r2SCAN gives C54 TiSi2 (Fddd) (at 7.5 GPa) a maximum distance from Ti to its first-shell neighbors of 2.725 Å and a dilatation ΔV/V of -4.528 %.
PBEsol predicts that TiHf2N3 (Immm) ((010)-plane biaxial strain: -3%) has a maximum distance from Ti to its first-shell neighbors of 2.232 Å and a lattice strain perpendicular to the (010) planes of 1.190 %.
r2SCAN predicts that TiZr2HfN4 (Pmm2) ((001)-plane biaxial strain: +3%) has a maximum distance from Ti to its first-shell neighbors of 2.320 Å and a lattice strain perpendicular to the (001) planes of -1.874 %.
PBE predicts that TiNbSiGe (Pmmm) (2.5 GPa) has a maximum distance from Ti to its first-shell neighbors of 2.972 Å and a dilatation ΔV/V of -1.789 %.
PBE predicts that Bi2TiZr2Mg (Immm) ((001)-plane biaxial strain: +1%) has a maximum distance from Ti to its first-shell neighbors of 3.121 Å and a lattice strain perpendicular to the (001) planes of -0.666 %.
PBEsol predicts that Ti3NbSi2Ge2 (Pmmm) (5 GPa) has a maximum distance from Ti to its first-shell neighbors of 2.916 Å and a dilatation ΔV/V of -3.389 %.
PBEsol gives HfTiO4 (C2/m) (+3% biaxial strain in the (001) plane) a maximum distance from Ti to its first-shell neighbors of 2.060 Å and a lattice strain perpendicular to the (001) planes of -1.644 %.
LDA gives VTiNb2O8 (Cm) (uniaxially strained by +1.5% along [001]) a maximum distance from Ti to its first-shell neighbors of 2.310 Å and a mean transverse strain ε_trans of -0.460 %.
PBEsol gives SrMnTiSe4 (Imma) a maximum distance from Ti to its first-shell neighbors of 2.643 Å.
PBE predicts that ordered Zr0.5Ti0.5Si2 (Amm2) (uniaxially strained by -1% along [010]) has a maximum distance from Ti to its first-shell neighbors of 2.789 Å and a mean transverse strain ε_trans of 0.288 %.
r2SCAN gives Ru2TiWO8 (P2/m) (uniaxially strained by -1.5% along [001]) a maximum distance from Ti to its first-shell neighbors of 1.994 Å and a mean transverse strain ε_trans of 0.605 %.
PBE predicts that TiSi (Cmmm) has a maximum distance from Ti to its first-shell neighbors of 2.844 Å.
r2SCAN gives Ti2WHfO8 (Imm2) (uniaxially strained by -1.6% along [010]) a maximum distance from Ti to its first-shell neighbors of 1.996 Å and a mean transverse strain ε_trans of 0.318 %.
PBEsol gives columbite TiO2 ((010)-plane biaxial strain: +1.2%) a maximum distance from Ti to its first-shell neighbors of 2.080 Å and a lattice strain perpendicular to the (010) planes of -1.192 %.
PBEsol gives NbTa2TiC4 (Cm) ((010)-plane biaxial strain: -1.5%) a maximum distance from Ti to its first-shell neighbors of 2.185 Å and a lattice strain perpendicular to the (010) planes of 0.917 %.
PBE+D3(BJ) gives Ti2Sn2S5Te3 (Pm) (+2.4% biaxial strain in the (001) plane) a maximum distance from Ti to its first-shell neighbors of 2.516 Å and a lattice strain perpendicular to the (001) planes of -2.295 %.
PBE predicts that ZrGa2-type Al2Ti ((001)-plane biaxial strain: -1.2%) has a maximum distance from Ti to its first-shell neighbors of 2.967 Å and a lattice strain perpendicular to the (001) planes of 0.862 %.
PBE predicts that TiSe2O6 (P2_1/c) ((100)-plane biaxial strain: +1.5%) has a maximum distance from Ti to its first-shell neighbors of 1.980 Å and a lattice strain perpendicular to the (100) planes of -0.755 %.
PBE+D3(BJ) gives TiSnTe4 (P2/m) (+1% uniaxial strain along [010]) a maximum distance from Ti to its first-shell neighbors of 2.775 Å and a mean transverse strain ε_trans of -0.259 %.
PBEsol predicts that HfTiSi4 (Amm2) (+1% uniaxial strain along [001]) has a maximum distance from Ti to its first-shell neighbors of 2.781 Å and a mean transverse strain ε_trans of -0.200 %.
PBEsol predicts that TiNa2O3 (C2/c) (uniaxially strained by -0.5% along [001]) has a maximum distance from Ti to its first-shell neighbors of 2.010 Å and a mean transverse strain ε_trans of 0.061 %.
PBEsol gives Ti3GeO8 (Cm) (+1.5% biaxial strain in the (100) plane) a maximum distance from Ti to its first-shell neighbors of 1.997 Å and a lattice strain perpendicular to the (100) planes of -1.917 %.
r2SCAN predicts that TiHfZrSr3O9 (Amm2) ((100)-plane biaxial strain: +0.75%) has a maximum distance from Ti to its first-shell neighbors of 2.024 Å and a lattice strain perpendicular to the (100) planes of -0.436 %.
PBE gives Pd2CoTi3Ge3 (Amm2) (uniaxially strained by +2% along [001]) a maximum distance from Ti to its first-shell neighbors of 3.032 Å and a mean transverse strain ε_trans of -0.701 %.
PBE predicts that VTiGeSi3 (C2) (uniaxially strained by -1.6% along [001]) has a maximum distance from Ti to its first-shell neighbors of 2.830 Å and a mean transverse strain ε_trans of 0.365 %.
PBEsol gives CrTiCN (Cm) (+2.4% biaxial strain in the (001) plane) a maximum distance from Ti to its first-shell neighbors of 2.135 Å and a lattice strain perpendicular to the (001) planes of -1.361 %.
LDA predicts that ordered Hf0.25Ti0.75O2 (C222) has a maximum distance from Ti to its first-shell neighbors of 2.033 Å.
PBE gives Ti2SiGe (Pmmm) (+2% biaxial strain in the (001) plane) a maximum distance from Ti to its first-shell neighbors of 2.900 Å and a lattice strain perpendicular to the (001) planes of -2.728 %.
PBE+D3(BJ) predicts that Mo2TiWTe8 (Pm) ((010)-plane biaxial strain: +4.5%) has a maximum distance from Ti to its first-shell neighbors of 2.999 Å and a lattice strain perpendicular to the (010) planes of -3.108 %.
PBEsol gives Nb2TiHfN4 (P2/m) (uniaxially strained by -0.5% along [001]) a maximum distance from Ti to its first-shell neighbors of 2.141 Å and a mean transverse strain ε_trans of 0.153 %.
PBEsol predicts that TiSnS4 (Pc) (+2.4% biaxial strain in the (001) plane, other dimensions held) (remark: doubtful) has a maximum distance from Ti to its first-shell neighbors of 2.931 Å.
PBE predicts that WTi (Cmmm) (uniaxially strained by +1.2% along [001]) has a maximum distance from Ti to its first-shell neighbors of 2.766 Å and a mean transverse strain ε_trans of -0.367 %.